Computed values

formula	symmetry	case	experimental value	functional	remark	result
ScGaAl2N4	Pm	cadmium replacing gallium, 1/4 substitution	-	HSE06	-	calculated max. energy gap near EF 3.414 eV; calculated energy gap between occupied and unoccupied states 0.188 eV; net spin magnetization integrated over the cell 1 μB; highest spin magnetic moment among all atomic sites 0.218 μB
hcp Ru	P63/mmc	(10-10) facet, slab thickness = 7.1 Å	work function 4.6 eV (single crystal, (10-10) face, recommended from several methods)	PBE	-	electron work function 4.81 eV
GeSe	-	carbon replacing germanium in a sheet, biaxially strained in plane by +0.75%, doped at 1 in 16	-	PBE	-	conduction band minimum below the vacuum level 4.28 eV
Zr6FeTe2	P31m	bromine replacing tellurium, 1/6 substitution	-	rev-vdW-DF2	-	N(E) within ~0.4 eV of EF 0.888 states/eV per atom
CsCd4P3	R-3m	-	-	PBE+D3(BJ)	doubtful: it includes the strain energy of another functional's geometry	heat of formation -0.19 eV per atom
Hf2ZrC2N	C2/m	-	-	WC	-	N(E) within ~0.4 eV of EF 0.210 states/eV per atom
cubic BN	-	(110) facet, slab thickness = 9.0 Å	bulk BN (cubic, F-43m): band gap 6.2 eV (indirect)	PBE0@PBE	-	calculated band-gap energy 4.47 eV
delafossite AgInO2	-	(11-20) facet, slab thickness = 9.9 Å	-	HSE06@PBE	-	ionization potential 6.09 eV
Na3VO4	I-42m	tin replacing vanadium, 1/4 substitution	-	r2SCAN	-	calculated max. energy gap near EF 3.843 eV; calculated energy gap between occupied and unoccupied states 0.000 eV
Sb8S6TeSe5	Pm	-	-	r2SCAN+D3(BJ)	-	average distance between each Se atom and its closest neighbour 2.660 angstrom; average distance between each Te atom and its closest neighbour 2.817 angstrom
Si3Sn2Ge	Cm	-	-	PET-OMat-S (machine-learned potential)	-	heat of formation 0.11 eV per atom
A15 Nb3Ir	-	tungsten replacing niobium, 1/24 substitution	-	PBEsol	-	substitution energy 0.51 eV